DFT results

| Compound | Symmetry | System | Functional | Perpendicular offset Δz of Cl above the highest-lying atom of the film [Å] | Shortest Cl(ads)–Al interatomic distance [Å] |
|---|---|---|---|---|---|
| CuAl2 | I4/mcm | free-standing 0.8 nm thick (100) film, 8 atomic layers, both faces Al-terminated and cut 1.09 Å above the next Al layer, with 3.5 Cl atoms/nm² adsorbed in an ordered layer on the top face | DFT-r2SCAN | 2.07 | 2.12 |